DFT results

Compound & Symmetry & System & Method & Surface energy σ [J/m^2] \\
\hline
SrTa₂O₆ (strontium metatantalate) & P4/m & (100) slab & r2SCAN & 1.24 \\